Calculated properties

GGA-PBEsol gives MgZnGeSe3S (P1) a density of 4.344 g/cm³, a mean distance to the nearest neighbour of 2.347 Å, a lattice constant a of 5.527 Å, a lattice constant b of 5.595 Å, a lattice constant c of 6.591 Å and a mean distance from S to its 3 nearest neighbours of 2.350 Å.
GGA-PBEsol predicts that monoclinic Lu2O3 (C2/m) has a density of 10.42 g/cm³, a mean distance to the nearest neighbour of 2.174 Å, a lattice constant a of 13.67 Å, a lattice constant b of 3.376 Å, a lattice constant c of 8.379 Å and a β of the conventional cell of 100.4 °. Experimentally, Lu2O3 (Ia-3) has a density of 9.43 g/cm³.